C (Fd-3m), interstitial Ni by HSE06 => distance from the Ni atom to its nearest neighbour, C (charge +1) 1.64 Å, distance from the Ni atom to its nearest neighbour, C (charge 0) 1.72 Å